Calculated properties

When AuCd3 in P63cm (r2SCAN structure) is calculated with LAK + Boltzmann transport with a constant mean free path (remark: not checked against measurements), the Δρ⊥/ρ0 (orbital, averaged over three axes, Bλ = 100 T·nm) is 9.8 %, the Δρ⊥/ρ0 (orbital, averaged over three axes, Bλ = 1000 T·nm) is 120 %, the orbital Δρ/ρ (B ∥ I, three-axis average, Bℓ = 100 T nm) is 5.2 % and the orbital Δρ/ρ (B ∥ I, three-axis average, Bℓ = 1000 T nm) is 45 %.

We ran LAK on r²SCAN geometries on an H atom (neighbours Zn at 1.64 Å (which has 3 O), Zn at 1.70 Å (3 O); nearest O at 2.74 and 2.75 Å; H at 2.15 Å) at an O vacancy holding two H (charge 0; as two H on metals; the missing O was bonded to 1 In and 3 Zn; nearest metals Zn at 1.9 Å, Zn at 2.1 Å, Zn at 2.2 Å, In at 2.3 Å and Zn at 3.0 Å) in amorphous In-Zn oxide (In:Zn = 1:3) (remark: such values missed their lab check, which had only other elements; a learned potential made the glass) and found that its ²H C_Q is 0.077 MHz and its EFG tensor asymmetry is 0.21.

We ran RPBE//r²SCAN+rVV10 on the etch step (*Si)2(*SiF)CF + HF(g) → (*Si)2CHF + *SiF2 (HF breaking the C-Si dimer bond; C in place of the reacting Si atom) on F/Si(100)-(2×1) with F-Si-Si-F dimers (1.18 nm² cell) (remark: not checked against measurements) and found that its binding energy of the reactant to the surface (negative if bound) is 0.16 eV and its product energy minus the sum of the isolated reactant energies is -1.83 eV.

We ran r²SCAN+rVV10 on a 6-atom Ir cluster on α-cristobalite SiO2(101) with 4.9 F per nm² (remark: this method missed its lab check; reactions weren't searched for, so a lower one may exist) and found that its energy difference E(surface bonds broken) − E(lowest intact form) is -0.29 eV.

When δ′-Al3Li in Pm-3m is calculated with RPBE (remark: not checked against measurements), the squared Drude plasma energy is 74.0 eV².

When oxygen interstitial (O_i) in a-In-Ga-Zn-O with In:Ga:Zn = 4:2:3 (at a site where it rests at charge 0 as a peroxide ion, with O bonded to Ga at 1.96 Å, Zn at 2.07 Å, and O bonded to Zn at 2.19 Å, In at 2.29 Å, In at 2.37 Å, Fermi level at the conduction band minimum, against ½O2) is calculated with HSE06 (remark: a learned potential made the glass; not checked against measurements, and a related check on crystals missed; one site in one model), the defect formation energy E^f[X^q] for q = 0 is 0.78 eV and the defect formation energy E^f[X^q] for q = -2 is -0.09 eV.

When a slab model of the monoclinic ZrO2 (011) surface (P21/c, free-standing, 8 cation layers) (with 1 × (O added as a peroxide) on each face per 38 Å² cell) is calculated with HSE06 on r²SCAN+rVV10 geometries (remark: not checked against measurements), the surface energy per unit area (mean of both faces, relative to the crystal and free O2 at 0 K) is 1.6 J/m², the formation energy relative to monoclinic P21/c bulk and gas-phase O2 at 0 K is 469.0 meV per cation, the energy to add oxygen from O2 to the adsorbate-free film as peroxide, per added atom (negative if downhill) is 0.234 eV, the absolute value of the vacuum-level discontinuity across the film is 0.01 eV and the Δ(E_vac − E_VBM) relative to the bare film (bulk VBM, mean of the two faces) is 1.03 eV.

We ran PBE0-D3(BJ) on the gas-phase reaction CdMe2 + HF → CdMeF + CH4 (remark: not checked against measurements; the barrier from the reactants' complex may be much higher) and found that its ΔH‡ (298 K), one step, relative to separated reactants is 30.5 kJ mol⁻¹ and its Eyring activation entropy of one step at 298 K and 1 bar, with separated reactants as reference is -112 J/(mol K).

When the gas-phase reaction Si(NEt2)(OMe)3 → SiH(OMe)3 + EtN=CHMe is calculated with ωB97M(2)//PBE0-D3(BJ) (remark: not checked against measurements), the ΔH‡ (298 K), one step is 303.5 kJ mol⁻¹.

We ran r2SCAN on the 12 O atoms (those within 4 Å of the defect) at interstitial H (charge -1; as H on metal; nearest metals Ga at 1.6 Å, Ga at 2.6 Å, In at 2.7 Å, Zn at 2.9 Å and Ga at 3.0 Å) in a-InGaZnO4 (remark: not checked against measurements; a learned potential made the glass; usually not the lowest form at this charge; without the cell's charged background, about 0.2 eV higher per unit of positive charge) and found that its initial-state ⟨EB(defect) − EB(no defect)⟩ for the O 1s level of the same atoms is -0.21 eV.

When a lone Cu ad-atom on Ru(10-10) is calculated with RPBE (remark: the same calculation in r2SCAN+rVV10 missed its lab check on metal adatoms; the program warned about an electronic state; the slab's magnetism may be an artefact), the atomic adsorption energy with respect to the isolated atom (negative means binding) is -3.049 eV.

When gaseous CoBr (name: cobalt monobromide) is calculated with PBE0-D3(BJ)//ωB97X-D3(BJ) (remark: not checked against measurements), the adiabatic ionization energy is 8.46 eV and the vertical first electron affinity is 1.41 eV.

We ran r²SCAN-D4//ωB97X-D3(BJ) on the reactant complex of the gas-phase protolysis Ir(MeCp)(cod) + HI → Ir(cod)I + MeCpH (singlet; MeCpH: 1-methylcyclopentadiene, cod: 1,5-cyclooctadiene) (remark: not checked against measurements) and found that its ΔH_298 with respect to the isolated reactants is -31.0 kJ mol⁻¹.

When N2 adsorbed on Si-terminated Mo5Si3(110) is calculated with RPBE//rev-vdW-DF2 (remark: the same calculation in rev-vdW-DF2 missed its lab check), the adsorption energy ΔE_ads (exothermic negative) is -0.05 eV and the formation energy (reference species: NH3(g), H2(g)) is 1.56 eV.

We ran r²SCAN on r²SCAN+rVV10 geometries on one H2O molecule in amorphous HfSiO4 (at one cell's lowest site, centred 2.01 Å from the nearest atom of the undisturbed glass, closest contact H to O 1.41 Å) (remark: not checked against measurements; a learned potential made the glass; bonds of the glass change; for the intact gas, which may also react with the glass) and found that its solution energy E_sol (gas-phase reference, negative = bound) is -1.13 eV.

When Na migration by the interstitial mechanism in wurtzite GaN in P63mc (path: the lowest for long-range travel along one line, charge +1) is calculated with PBEsol (remark: not checked against measurements), the migration barrier Em is 2.33 eV, the pressure derivative of the migration barrier, dE_m/dP is 4.8 Å³, the dE_m/dε for in-plane biaxial strain, (001) plane (ε > 0 in tension) is -198 meV/% and the strain derivative of the migration barrier for uniaxial stress along [100] (tensile strain positive) is -67 meV/%.

We ran transition-state theory on PBE0-D3(BJ) on the gas-phase reaction Pt(MeCp)Me3 + HF → Pt(MeCp)Me2F + CH4 (remark: not checked against measurements; the barrier from the reactants' complex may be much higher) and found that its log10 of the pseudo-first-order rate constant in s⁻¹ at 100 Pa of co-reactant and 200 °C is -12.7, its log10 of the pseudo-first-order rate constant in s⁻¹ at 100 Pa of co-reactant and 300 °C is -10.0 and its log10 of the pseudo-first-order rate constant in s⁻¹ at 100 Pa of co-reactant and 400 °C is -8.1.

We ran r²SCAN+rVV10 on Ti-doped polar orthorhombic HfO2 (Pca2₁) with Ti on 18.8% of cation sites (stress-free, one quasi-random Hf26Ti6O64 cell, uniform polarization reversal with the polar and spacer layers swapping roles) (remark: this method missed its lab check; real films switch at far lower fields) and found that its intrinsic coercive field from the maximum slope of the switching path, forward is 9.8 MV/cm and its Ec,int from the path's maximum slope, backward direction is 12.8 MV/cm.

We ran RPBE//rev-vdW-DF2 on the reaction Sc(Cp)* + H* → Sc* + CpH* on Sc/Si-terminated ScSi(010) (axes c < a < b) (remark: the program warned about an electronic state; the saddle is only one stage's, and another may be higher; DFT didn't follow the whole path) and found that its activation barrier from reactants adsorbed at infinite separation is 2.28 eV.

We ran PBE0-D3(BJ)//ωB97X-D3(BJ) on the gas-phase DEA reaction NbO2Cl + e⁻ → NbOCl⁻ + O (remark: not checked against measurements) and found that its thermodynamic threshold energy at 0 K is 4.84 eV.

When gaseous Si(NH3) (name: amminesilicon) is calculated with PBE0-D3(BJ)//ωB97X-D3(BJ) (remark: not checked against measurements), the first vertical ionization energy is 6.59 eV, the adiabatic ionization energy is 6.52 eV, the AEA to a weakly bound anionic complex of fragments is 0.59 eV and the negative-ion vertical detachment energy (ion made up of loosely held fragments) is 1.65 eV.

We ran ωB97X-D3(BJ) on gaseous BBr3(py)⁻ (doublet, anion of: tribromo(pyridine)boron) and found that its length of the shortest bond between central B and ligand Br is 2.019 Å, its longest B–Br distance from the central atom to a ligand is 2.051 Å, its B–N interatomic distance is 1.505 Å, its minimum Br-B-Br angle is 107 deg, its maximum bond angle θ(Br-B-Br) is 108 deg and its smallest ∠(Br–B–N) is 110 deg.

When an added Rh atom in a-SiCN:H (H content 39 at.%) (charge +1, mean over cells) is calculated with r²SCAN+rVV10 on r²SCAN geometries (remark: not checked against measurements; the glass is a bond-switching model; a lower path may be missing), the overall barrier to travel 10 Å from the most stable position is 2.65 eV.

We ran RPBE-D3//r²SCAN+rVV10 on Cl2 on free-standing single-layer h-BN (coverage 0.74 per nm², intact) (remark: not checked against measurements) and found that its adsorbate binding energy Eb (more negative = stronger binding) is -0.22 eV.

We ran r²SCAN+rVV10 on the reaction B-O + H2 → B-H + H-O of one molecule with one B-O bond in borophosphosilicate glass (BPSG) with 3 B and 2 P atoms per 14 Si atoms (Si28B6P4O75 cell) (at one 1.37 Å bond picked as typical, with the attacked B bonded to 3 O, and the leaving O to 1 B and 1 Si at an angle of 138° to the bond) (remark: this method missed its lab check on reaction energies; the glass is a bond-switching model) and found that its Gibbs energy of reaction ΔrG (25 °C, all partial pressures 1 bar) is 1.46 eV, its Gibbs energy of reaction ΔrG (400 °C, all partial pressures 1 bar) is 1.91 eV and its Gibbs energy of reaction ΔrG (900 °C, all partial pressures 1 bar) is 2.52 eV.

When HfCoAs in Pnma (r2SCAN structure, axes b < a < c) is calculated with LAK (remark: its Fermi surface is small, so slight doping could change this greatly), the average Fermi velocity is 2.55 ×10⁵ m/s.

When cyclo[CH(O)CHCHCHCHCH]* → cyclo[CCHCH(O)CHCHCH]* + H* on Rh(211) is calculated with RPBE//rev-vdW-DF2, the transition-state energy relative to the adsorbed reactant is 0.90 eV.

When the reactant complex of the gas-phase reaction CH3CH2OH + Si(OCH3)(OSiH3)3 → Si(OH)(OSiH3)3 + CH3CH2OCH3 (singlet; second reactant: a molecular model of a methoxy group; surface modeled: silica) is calculated with ωB97M-V//ωB97X-D3(BJ) (remark: not checked against measurements), the ΔH_298 with respect to the isolated reactants is -32.3 kJ mol⁻¹.

When the loss of F⁻ from CF3CHFCHF2 on gas-phase electron attachment to leave neutral CF3CHFCHF (parent molecule: 1,1,1,2,3,3-hexafluoropropane) is calculated with PBE0-D3(BJ)//ωB97X-D3(BJ) (remark: not checked against measurements), the thermodynamic threshold energy at 0 K is 1.60 eV.

When the reaction Mo(CO)6 → MoC6O6(NH2)* (in which the surface's Si-N bond parts, with what it took from the surface in brackets) at a full inhibitor layer of CF3COOH (bound by CF3COOH + NH2* → C2O2F3* + NH3; 3.4 per nm²) on amorphous Si3N4 with 4.3 NH2 and 4.3 NH per nm² (1.16 nm² cell) is calculated with HSE06-D3(BJ)//r²SCAN+rVV10 (remark: not checked against measurements; its edge-sharing tetrahedra may be unusually reactive; one patch of a glass that a learned potential made; the slab has a lower form), the transition-state energy referenced to the reactants at infinite separation is 1.82 eV, the surface reaction barrier starting from the adsorbed state is 2.30 eV, the transition-state destabilization by the inhibitor (positive if raised), inhibited minus uninhibited surface at their respective best sites is 0.94 eV and the reaction energy before product desorption, relative to the separated reactants is -0.02 eV.

We ran HSE06 on the N_i–O_i pair in 4H-carborundum (4H polytype, charge 0, spin 1/2, about Cs symmetry, nucleus: C with 4 Si at 1.84 to 1.91 Å, 2.67 Å from the atom with the most spin, mean of 2 alike) (remark: this charge is never the stable one) and found that its principal ¹³C hyperfine coupling constant of smallest magnitude is 10.7 MHz, its intermediate-magnitude principal value of the ¹³C hyperfine tensor is 10.8 MHz, its largest-magnitude principal component of the carbon-13 HFC tensor is 17.5 MHz and its core polarisation term of the ¹³C isotropic HFCC is -1.88 MHz.

When HBr on monoclinic HfO2(001) after fluorination to 7.6 bridging F per square nanometre (coverage 0.95 per nm², reacted: split into Br (on Hf) and H (on O), 1 Br-H bond opened) is calculated with RPBE-D3//r²SCAN+rVV10 (remark: not checked against measurements; one of several forms of this termination; the surface is metastable, as it has a lower form; other products may be lower), the energy change on reactive adsorption of the gas-phase molecule (negative if exothermic) is -1.06 eV.